Computed values

monoclinic HfO$_{2}$ / DFT-LDA / Wulff-averaged surface energy 1.52 J m⁻² / dominant facet family's share of the equilibrium crystal shape (ECS) area 49 % / ECS flatness 1.12 / elongation of the Wulff polyhedron 1.06 / degree of sphericity of the equilibrium crystal habit 0.89 / 5 nm particle formation energy -3.726 eV per atom
AgZn2AlSe4 (space group I-4) / r2SCAN+rVV10 / Wulff-averaged surface energy 0.57 J m⁻² / dominant facet family's share of the equilibrium crystal shape (ECS) area 72 % / ECS flatness 1.17 / elongation of the Wulff polyhedron 1 / degree of sphericity of the equilibrium crystal habit 0.92 / 5 nm particle formation energy -0.641 eV per atom
calcium tin telluride Ca$_{3}$SnTe$_{4}$ (space group No. 123) / GGA-PBEsol / Wulff-averaged surface energy 0.315 J m⁻² / dominant facet family's share of the equilibrium crystal shape (ECS) area 65 % / ECS flatness 1.07 / elongation of the Wulff polyhedron 1 / degree of sphericity of the equilibrium crystal habit 0.81 / 5 nm particle formation energy -1.213 eV per atom
Sc2InSe4 (space group C2/m) / r2SCAN+rVV10 / Wulff-averaged surface energy 0.52 J m⁻² / dominant facet family's share of the equilibrium crystal shape (ECS) area 28 % / ECS flatness 1.187 / elongation of the Wulff polyhedron 1.29 / degree of sphericity of the equilibrium crystal habit 0.91 / 5 nm particle formation energy -1.424 eV per atom